First-principles data

Q: What does r2SCAN+rVV10 give for BrClF2K2 [Cmcm, No. 63]?
A: The formation energy is -1.97 eV/atom.

Q: What does AMSET in r2SCAN with spin-orbit coupling give for AgLiS [F-43m, No. 216] (temperature: 300, carriers: holes, doping: 19)?
A: The mobility of holes at 300 K by AMSET is 17 cm²/(V s), the Seebeck coefficient with 10¹⁹ holes per cm³ at 300 K by AMSET is 323 μV/K and the peak power factor with holes at 300 K by AMSET is 30.9 μW/(cm K²).

Task: estimate the r2SCAN, of the electrons alone, at long wavelengths result for ClNbO2 [P21/m, No. 11].
Answer: birefringence 0.299 and refractive index 2.226

Task: estimate the r2SCAN+rVV10 result for ClPbSeTl [P4/mmm, No. 123].
Answer: hole mass in the heaviest direction 0.63 mₑ, holes' distance to the next band at their edge 0.56 eV, electrons' least distance to the next band, among the states near their edge 0.33 eV, holes' least distance to the next band, among the states near their edge 0.47 eV, distance from the electrons' edge to the other spin's 0.00 eV and distance from the holes' edge to the other spin's 0.00 eV

Task: estimate the r2SCAN+rVV10 result for NaPa2TaO8 [I-42m].
Answer: magnetic moment 0.00 μB/atom

Task: estimate the r2SCAN result for K7Nb6O21Sb [R-3m, No. 166].
Answer: volume 12.7 Å³/atom

Q: What does r2SCAN+D4 give for P2S2BrCl [Pmn21]?
A: The formation energy is -0.36 eV/atom.

Q: What does r2SCAN give for CuSSe [Pmn21, No. 31]?
A: The formation energy is -0.14 eV/atom.

Q: What does r2SCAN give for Ga2O4Zn [I-42d, No. 122]?
A: The magnetic moment is 0.00 μB/atom.

Q: What does PBEsol give for HgLi7 [Pm-3, No. 200]?
A: The density is 2.83 g/cm³ and the states at Fermi level is 0.37 per eV per atom.

Task: estimate the HSE06 result for BiK2PZn2 [Pmm2, No. 25].
Answer: calculated least direct gap 0.32 eV

Task: estimate the PBEsol result for rocksalt LaSe [Fm-3m, No. 225].
Answer: phonon-limited resistivity at 300 K along the best direction 17.37 μΩ cm, ratio of the highest to the lowest resistivity by direction 1.00, phonon-limited resistivity at 77 K by Ziman's formula 3.36 μΩ cm, rise of the phonon-limited resistivity with temperature at 300 K 0.348 % per K, Drude lifetime of the electrons at 300 K 9.3 fs and plasma energy in PBEsol 5.50 eV

Q: What does r2SCAN, from the optical spectrum give for Y2Se [P-3m1]?
A: The plasma energy of the free electrons is 1.62 eV.

Q: What does r2SCAN give for brannerite-type MgO6V2?
A: The density is 3.65 g/cm³, the energy above competing phases is 13 meV/atom and the cohesive energy is 5.78 eV/atom.

Experimentally, GaLaO3 (perovskite, Pnma) has a density of 7.208 g/cm³ (from unit-cell volume).
Q: What does r2SCAN give for GaLaO3 [I4/mcm, No. 140]?
A: The density is 7.26 g/cm³, the energy above competing phases is 6 meV/atom and the cohesive energy is 6.02 eV/atom.

Q: What does HSE06 give for Br2Cs3GeI3 [Cmcm, No. 63]?
A: The calculated least direct gap is 1.99 eV.